amorphous mixed oxide of indium, gallium and zinc in the atomic proportions 3:1:2, In atom (bonded to 5 O; to 6 O without the defect; 2.46 Å from the defect) at an O vacancy (charge +2; the missing O was bonded to 3 In and 1 Ga; nearest metals Ga at 2.2 Å, In at 2.3 Å, In at 2.4 Å, In at 2.5 Å and Zn at 3.2 Å) | HSE06 on r2SCAN geometries (remark: such values missed their lab check, which had only other elements; a learned potential made the glass) | QCC C_Q for In-115: -174 MHz
vacancy-compensated B-doped Pca2₁ HfO2, B on 6.25% of cation sites and vacancies on 1.56% of O sites, fully relaxed, one Hf30B2O63 special quasirandom structure (SQS), single-domain, x_1 along the long axis and x_3 along P, with P referenced to fluorite | DFT-PBEsol (remark: not checked against measurements) | piezoelectric charge coefficient (d33): -1.7 pm/V | piezoelectric charge coefficient (d31): -2.8 pm/V | piezoelectric charge coefficient (d32): -1.9 pm/V | piezoelectric charge coefficient (d15): -1.7 pm/V | piezoelectric charge coefficient (d24): 6.5 pm/V | clamped-film piezoelectric coefficient d33,f along c: -3.22 pm/V
cubic yttrium oxide, O_i, most stable configuration of each charge state | DD-r2SCAN (remark: not checked against measurements) | V_rel (q = -2, E_F = VBM): 10.7 Å3 | relaxation volume at charge -2, Fermi level at the bottom of the conduction band: 1.4 Å3 | dE_f/dε_∥ ((001) biaxial strain, tension positive, charge state -2, E_F = E_VBM): -105 meV/% | rate of change of the formation energy with uniaxial-stress tensile strain along [110], q = -2, Fermi energy at the valence band edge, lowest value over orientations: -55 meV/% | max ∂E_form/∂ε for [110] uniaxial stress, tension positive, maximum taken over orientations, charge state q = -2, ε_F = VBM: -30 meV/%
4H-silicon carbide, V_Si–Mg_Si complex, 4H polytype, charge +1, spin 3/2, on the quasi-cubic site of Si and the quasi-cubic site of Si, about C1 symmetry, nucleus: C with 3 Si at 1.84 to 1.86 Å, with the most spin, mean of 2 alike | r2SCAN on HSE06 geometries (remark: a state with opposed spins is lower; the ground state is unsure) | spin density integrated over the atom's Voronoi cell: 0.739 electrons
Ge–O bond cleavage in Ge(OH)2F-OGe(OH)3 (a cluster model of GeO2) by F⁻ in aqueous solution, associative pathway, 3 additional explicit waters, etchant concentration 1 mol/L | B3LYP-D4/C-PCM (remark: this method missed its lab check) | free energy difference at 25 °C between the two points that fix the ωB97M-V barrier (upper minus lower): 55.5 kJ mol⁻¹
a-SiO2 with 4.1 surface OH sites per nm², band of the Si-O stretch of OH bonded to Si (mixed with the motion of the slab's own bonds; bend of OH bonded to Si; one mode per cell) at the reacting site after the step O-H* + SiHCl3 → O-SiHCl2* + HCl, simulation cell of 1.5 nm² | rev-vdW-DF2 (remark: such values missed their lab check in r2SCAN+rVV10; one small patch, and a learned potential made the glass; the product may have lower forms; less sure, as it couples to atoms that were held) | vibrational frequency in the harmonic approximation: 938 cm-1
a single Mo adatom on monolayer MoS2 | rev-vdW-DF2 (remark: the same calculation in r2SCAN+rVV10 missed its lab check on metal adatoms; functionals disagree on its spin) | adsorption energy relative to the free atom (negative = bound): -1.715 eV
low-density amorphous InGaZnO4 (5.53 g/cm³), Zn atom (bonded to 4 O at 1.87 to 2.04 Å), quenched, defect-free, sample ID 3 | HSE06 on r2SCAN geometries (remark: such values missed their lab check; a learned potential made the glass) | QCC C_Q for Zn-67: 29.1 MHz
fluorinated (-111) surface of monoclinic HfO2 with 18.3 fluorine atoms per square nanometer, one impact of a neutral 25 eV Ar atom, incident along the normal, on a line that passes 1.14 Å from F 1.0 Å above the top and 1.30 Å from Hf 0.5 Å below the top, slab at 0 K, at the moment of the greatest force on the projectile | r2SCAN molecular dynamics (remark: one trajectory, not a mean) | net force on the projectile: 17.4 eV/Å | distance r from the incident particle to the nearest F atom: 1.73 Å | projectile depth below the topmost host atom (negative if above): -1.93 Å | E_kin of the projectile: 17.17 eV
surface decomposition of MoO(OH)Cl2* to MoO2Cl2* + H* on the Si termination of Mo5Si3(110) | harmonic transition-state theory on rev-vdW-DF2 (remark: this method missed its lab check on barriers; a bond is so stretched that an adsorbate may be little more than its pieces; a lower path, on which other bonds change too, may exist; the barrier may be far too high, as the path may not begin at the reactant's lowest pose) | log10 of the forward rate constant in s⁻¹ at 200 °C: -1.4 | log10 of the forward rate constant in s⁻¹ at 300 °C: 1.1 | log10 of the forward rate constant in s⁻¹ at 400 °C: 2.9
PhEt overlayer on Ru(0001), 1.59 nm² cell, PhEt: ethylbenzene | rev-vdW-DF2 (remark: not checked against measurements; a forced packing, past saturation) | average E_ads at 3.1 adsorbates/nm², negative for exothermic adsorption: -0.95 eV
clean Mo(110) surface, reaction RuCpEt(CO)2 → C9H9O2Ru* + H* (by C-H scission; RuCpEt(CO)2 = dicarbonyl(cyclopentadienyl)(ethyl)ruthenium), 1.12 nm² periodic slab, gas held at 10 Pa | transition-state theory on r2SCAN+rVV10 (remark: this method missed its lab check on sticking probabilities; with estimated vibrations) | log10 of the net turnover frequency in s⁻¹ at 150 °C, neglecting competing reactions: 4.2 | log10 of the net turnover frequency in s⁻¹ at 250 °C, neglecting competing reactions: 4.2 | log10 of the net turnover frequency in s⁻¹ at 350 °C, neglecting competing reactions: 4.1 | log10 of the net turnover frequency in s⁻¹ at 450 °C, neglecting competing reactions: 4.1
gas-phase reaction B(NH2)2(NMe2) → B(NH2)(NMe2) + NH2 | PBE0-D3(BJ) | B-N bond length to the leaving ligand in the reactant: 1.430 Å | Wiberg-Mayer bond order to the leaving group (total): 1.15 | relaxed stretching force constant of the bond being broken: 501 N/m | q_Bader(leaving ligand) in the reactant: -0.76 e | vertical bond dissociation energy, electronic energy only: 534 kJ mol⁻¹
WN [Pm-3m], F trapped at a vacancy of N | DFT-r2SCAN (remark: not checked against measurements; the lowest interstitial has a host atom off its site, which may take a high barrier to reach; in the undisturbed crystal it would dissolve less, bind to vacancies much more strongly and perhaps move faster) | log₁₀(N_vac/N_host) for a trapped F fraction of 0.5 at T = 100 °C: -43.9 | log₁₀(N_vac/N_host) for a trapped F fraction of 0.5 at T = 400 °C: -24.2 | log₁₀(N_vac/N_host) for a trapped F fraction of 0.5 at T = 800 °C: -15.0
single Pt adatom on a pseudomorphic Ag monolayer on Pt(111) | transition-state theory on PBEsol (remark: not checked against measurements; the added element's arrangement is assumed; only a scale, as the barrier is under 3 kT) | site-to-site jump frequency per path along the easiest direction at 100 °C: 9.7e+10 s⁻¹ | site-to-site jump frequency per path along the easiest direction at 250 °C: 2.2e+11 s⁻¹ | site-to-site jump frequency per path along the easiest direction at 400 °C: 3.5e+11 s⁻¹
bare W(110), reaction C3H9Si* + H2O → C3H10OSi + H* at a full inhibitor layer of chlorotrimethylsilane (bound by SiMe3Cl → SiC3H9* + Cl*; 2.0 per nm²), 1.48 nm² cell | RPBE//r2SCAN+rVV10 (remark: r2SCAN+rVV10 missed its lab check on layers' densities and losses; a higher saddle may lie on the way; includes a rearrangement of the surface) | activation barrier from the adsorbed state: 0.79 eV
the reaction NCCN* → CCN* + N* on Rh(211) | optB88-vdW//rev-vdW-DF2 (remark: the same calculation in rev-vdW-DF2 missed its lab check) | intrinsic activation energy of the surface step, from the adsorbed reactant: 0.82 eV
gas-phase reaction MoOCl4 + cyclo[CH2SiH2CH2SiH2] → MoO(CH2SiH2CH2SiH2Cl)Cl3, second reactant: a molecular model of a carbosilane ring of two Si; surface modeled: a low-k organosilicate | ωB97M-V//ωB97X-D3(BJ) (remark: not checked against measurements) | reaction enthalpy ΔH_r (298 K): -116.0 kJ mol⁻¹ | Gibbs free energy change for the reaction at 100 °C and 1 bar: -56.6 kJ mol⁻¹ | Gibbs free energy change for the reaction at 200 °C and 1 bar: -39.4 kJ mol⁻¹ | Gibbs free energy change for the reaction at 300 °C and 1 bar: -22.2 kJ mol⁻¹ | Gibbs free energy change for the reaction at 400 °C and 1 bar: -4.9 kJ mol⁻¹
electron-induced dipolar dissociation (DD) of an isolated LuCl molecule into Lu⁺ and Cl⁻ | PBE0-D3(BJ)//ωB97X-D3(BJ) (remark: not checked against measurements) | E_th (thermochemical, 0 K): 7.55 eV
silicon, O_i–N_i complex, charge +1, Cs symmetry, local vibrational mode: the highest of 6 | RPBE at r2SCAN's lattice | harmonic mode frequency ω (64-site supercell, Brillouin zone sampled at one point): 981 cm-1
gallium nitride, Ca_Ga, charge state -1, free-carrier scattering neglected, defect concentration 1 × 10²⁰ cm⁻³, directionally averaged | HSE06 (partly with r2SCAN force constants) + T-matrix and Boltzmann transport (remark: the same calculation in r2SCAN missed its lab check on dopants that give free carriers; the defect's scattering is probably a little low) | decrease in the lattice contribution to the thermal conductivity at room temperature: 43 % | 1/κ_defective − 1/κ_pristine at room temperature: 3.1 m K/kW
ClF3 adsorbate on a fluorinated wurtzite-type ZnO(10-10) slab, 11.9 F atoms/nm², coverage 0.75 per nm², reacted: split into F2Cl (on O and Zn) and F (on Zn), 1 Cl-F bond opened | r2SCAN+rVV10 (remark: not checked against measurements; the surface is metastable, as it has a lower form; other products may be lower) | energy change on reactive adsorption of the gas-phase molecule (negative if exothermic): -1.68 eV
gas-phase reaction SnH3(SMe) → SnH2 + MeSH | ωB97M(2)//PBE0-D3(BJ) (remark: not checked against measurements) | ΔrH(298 K): 129.3 kJ mol⁻¹
HN(CH3)2* dissociation to N(CH3)2* + H* at the (111) surface of copper | rev-vdW-DF2 (remark: not checked against measurements) | reaction energy with each species adsorbed separately: 0.72 eV
freestanding Hf0.5Zr0.5O2 membrane with (001) faces and 6 cation layers, derived from the monoclinic P21/c polymorph, alternating Hf/Zr layers, NH substituted for O at 1 site(s) per 27 Å² cell on each side | r2SCAN+rVV10 (remark: not checked against measurements; sensitive to the arrangement of H) | effective coordination number CN_eff for cation plane 1, starting from the termination with the higher vacuum level: 4.9 | effective coordination number CN_eff for cation plane 2, starting from the termination with the higher vacuum level: 6.4 | effective coordination number CN_eff for cation plane 3, starting from the termination with the higher vacuum level: 6.6 | effective coordination number CN_eff for cation plane 4, starting from the termination with the higher vacuum level: 6.6 | effective coordination number CN_eff for cation plane 5, starting from the termination with the higher vacuum level: 6.4 | effective coordination number CN_eff for cation plane 6, starting from the termination with the higher vacuum level: 4.9
neutral Ar atom interacting with a neutral Rh atom in vacuum, lowest state found, head-on (180° c.m. scattering), c.m. energies | scalar-relativistic CCSD(T) (remark: not checked against measurements) | turning-point distance for a collision energy of 1000 eV: 0.567 Å | turning-point distance for a collision energy of 3000 eV: 0.3876 Å
zincblende Si0.5Ge0.5, B_i, an ordered alloy, charge 0, spin 1/2, about Cs symmetry, nucleus: Si with 4 Ge at 2.40 to 2.46 Å, 5.85 Å from the atom with the most spin | DFT-HSE06 (remark: this charge is never the stable one) | spin density integrated over the atom's Voronoi cell: 0.038 electrons | atomic s spin population ρ_s (PAW sphere): 0.006 electrons | p-orbital spin population in the atom's PAW sphere: 0.013 electrons
the aqueous cleavage of the Si-O bond of Si(OSiH3)2(NH2)-OSiH3 (a cluster model of silicon oxynitride) by water (helped by H3PO4), 3 further explicit waters, etchant at 1 mol/L, associative path | LC-ωPBE-D3(BJ)/SMD//B3LYP-D4 (remark: this method missed its lab check) | Gibbs free energy of the reactant complex relative to the separated reactants at 25 °C: 16.7 kJ mol⁻¹ | Gibbs free energy of the first transition state (Si-O bond formation) relative to the separated reactants at 25 °C: 27.8 kJ mol⁻¹ | Gibbs free energy of the first intermediate (adduct) relative to the separated reactants at 25 °C: 6.9 kJ mol⁻¹ | G_rel of the 2nd TS (H transfer, 25 °C, reference: reactants at infinite separation): 19.5 kJ mol⁻¹ | G(INT2, adduct) − G(separated reactants) at 25 °C: -4.9 kJ mol⁻¹ | ΔG(isolated reactants → TS3) at 25 °C with Si-O bond breaking and H transfer in TS3: 23.8 kJ mol⁻¹
InSe monolayer, free-standing, with one top-side Se point vacancy and one Cr atom | r2SCAN+rVV10 (remark: this method missed its lab check) | binding energy at the global-minimum site with respect to the free atom, positive if bound: 2.58 eV | transition-state energy relative to the isolated atom, for passage through the sheet: -1.34 eV | energy at the most stable site relative to bulk Cr: 1.17 eV | formation energy of the pass-through transition state, referenced to bulk Cr: 2.40 eV | lowest-energy-site energy with respect to an adatom on the pristine monolayer: -1.19 eV | ΔE_TS for passing through the sheet (ref. adatom on pristine sheet): 0.05 eV
NH2/NH-terminated amorphous Si3N4 (4.3 NH2/nm², 4.3 NH/nm²), Hf(NO3)4 adsorbed on a full inhibitor layer of acetic acid (bound by AcOH + NH2* → C2H3O2* + NH3; 4.3 per nm²), less one molecule per cell,, supercell area of 1.16 nm² | transition-state theory on HSE06-D3(BJ)//r2SCAN+rVV10 (remark: not checked against measurements; one patch of a glass that a learned potential made; the slab has a lower form; with estimated vibrations) | Arrhenius activation energy for molecular desorption (250 °C): 1.12 eV | log10 of the molecular desorption rate constant in s⁻¹ at 150 °C: 7.0 | log10 of the molecular desorption rate constant in s⁻¹ at 250 °C: 9.6 | log10 of the molecular desorption rate constant in s⁻¹ at 350 °C: 11.3
the gas-phase dissociative electron attachment e⁻ + MoCl3(OEt) → MoCl3 + OEt⁻ | ωB97M-V//ωB97X-D3(BJ) (remark: not checked against measurements) | E_th (thermochemical, 0 K): 1.65 eV
clean Ir(111) surface, P atom (in PH2; bonded to 2 H, and to 2 Ir of the surface) of reacted PH3 (split into PH2 (on Ir) and H (on Ir)), coverage 0.98 × 10¹⁴ cm⁻² | PBEsol ΔSCF on r2SCAN+rVV10 geometries (remark: its lab check passed, but had no case like this; other products may be lower) | P 2p3/2 BE (vs. E_F, one-point calibration to experiment): 129.96 eV